Computed values

Calculations on Rb-site Cs in Be2F5Rb (space group C2, No. 5) (with 12.5% cesium) with DD-r2SCANH yield a calculated largest energy gap near the Fermi level of 13.62 eV and a calculated occupied-unoccupied gap of 13.62 eV.

Calculations on Cd substituting for Ge in Ge2As2Te5 (space group P-3m1) (1 in 8) with r2SCAN+rVV10 yield a substitutional energy of -0.65 eV.

With DFT (r2SCAN), we obtain for Al-site Mg (site 1 of 2) in D022 tantalum trialuminide (substituted fraction x = 1/27) a substitutional energy of 0.87 eV.

Calculations on CHf6N (space group P-31c, No. 163) with rSCAN yield a density of states N(E) averaged over approximately EF ± 0.4 eV of 0.672 states/eV per atom.

With r2SCAN-L, we obtain for P2Ru2Sc (space group I4/mmm, No. 139) a density of states N(E) averaged over approximately EF ± 0.2 eV of 0.396 states/eV per atom.

Calculations on AgGaS4Zn2 (space group I-42m, No. 121) with r2SCAN+D4 yield an electron band mass of 0.19 m_e.

With hybrid DFT (HSE06), we obtain for a thin film exposing the (100) face of N2SrTi (approximately 10 Å thick, with Zr on the outermost Ti sites) an ionization energy of 3.32 eV.

Calculations on Ni-site Ag in Cu5Ni2Pt (space group Pbam, No. 55) (substituted fraction x = 1/8) with TM (remark: doubtful: it includes the strain energy of another functional's geometry) yield a substitutional energy of 0.39 eV.

In experiments on undoped GeO2 (rutile, P42/mnm), the optical gap is 5.35 eV (direct-allowed transition). With hybrid DFT (HSE06), we obtain for Ge-site Ir in α-cristobalite germanium(IV) oxide (space group P41212, No. 92) (substituted fraction x = 1/8) a calculated largest energy gap near the Fermi level of 2.642 eV, a calculated occupied-unoccupied gap of 2.642 eV, a total spin moment per cell of 3 μ_B and a maximum site-projected spin moment of 1.918 μ_B.

With DFT (LDA), we obtain for S-site Te (site 1 of 3) in wurtz-stannite Ag2CdGeS4 (substituted fraction x = 1/16) a calculated occupied-unoccupied gap of 0.123 eV.

Calculations on O2STeZr2 (space group Imma, No. 74) with B1WC (remark: doubtful: it includes the strain energy of another functional's geometry) yield a ΔE_mix vs. P4/nmm ZrOTe and P4/nmm ZrOS of 54.01 meV/atom.

Calculations on In3GaNAs3 (space group Cm) with DFT (r2SCAN) yield a density of states N(E) averaged over approximately EF ± 0.2 eV of 0.067 states/eV per atom.